We ran GGA-PBEsol on Y$_3$CdAlS$_7$ [P6$_3$] ((0001) biaxial strain, ε = -0.75%) and found that its electron effective mass is 0.55 m_e.
When W3FeB8 [P3m1] is calculated with GGA-PBE, the formation energy is -0.31 eV/atom.
We ran PET-OMat-S+D3(BJ) (machine-learned potential) on Mg2CdO3 [Immm] (-3% biaxial strain in the (001) plane) and found that its volume is 10.4 Å³/atom.
When In2SbBi [P4mm] (+0.75% biaxial strain in the (001) plane) is calculated with PBE+D3(BJ) (remark: doubtful), the density of states within about 0.4 eV of the Fermi level is 0.305 states/eV per atom.
We ran GGA-PBE on CaCuOS [Pmmm] (at 1.5 GPa) and found that its mean Fermi velocity is 5.957 10⁵ m/s.
When FeNiB$_2$ [Pmn2$_1$] is calculated with AM05, the calculated band gap is 0.00 eV.
When Ag2S [Cmcm] (-0.5% biaxial strain in the (001) plane) is calculated with r2SCAN meta-GGA, the energy relative to the unstrained cell is 0.346 meV/atom and the mean in-plane stress, positive in tension is -0.522 GPa.
When C$_5$Ge$_3$Si$_2$ [Cm] is calculated with GGA-PBE, the density is 4.704 g/cm³, the mean distance to the nearest neighbour is 1.835 Å, the lattice constant a is 10.64 Å, the lattice constant b is 3.200 Å, the lattice constant c is 7.892 Å and the β of the conventional cell is 118.6 °.
We ran GGA-PBEsol on K$_2$Be$_2$AsP [P$\bar{6}$m2] (remark: doubtful) and found that its static dielectric constant is 9.8.
We ran GGA-PBEsol on Ta$_2$VW$_3$ [Cmmm] and found that its density of states within about 0.2 eV of the Fermi level is 0.750 states/eV per atom.
When ZnSiSb2 [P4/mmm] is calculated with GGA-PBE, the formation energy is 0.42 eV/atom.
We ran vdW-DF on Na$_3$LiI$_4$ [P$\bar{4}$3m] and found that its elastic constant C44 is 4.62 GPa.
We ran PET-OMAD-S+D3(BJ) (machine-learned potential) on PbSi$_7$C$_8$ [Pm] and found that its lowest optical phonon at the zone centre (negative if imaginary) is 79.53 cm⁻¹.
When GaAlN$_2$ [R3m] (R3m ordering, 25% unlike pairs) is calculated with r2SCAN meta-GGA, the density is 4.750 g/cm³, the mean distance to the nearest neighbour is 1.907 Å, the lattice constant a is 3.135 Å and the lattice constant c is 61.46 Å.
When Mg2Zn3S5 [R3m] is calculated with LAK (remark: doubtful: it includes the strain energy of another functional's geometry), the formation energy is -1.34 eV/atom.
We ran SevenNet-0 (machine-learned potential) on In$_2$GaAlO$_6$ [R3] and found that its lowest optical phonon at the zone centre (negative if imaginary) is 126.7 cm⁻¹.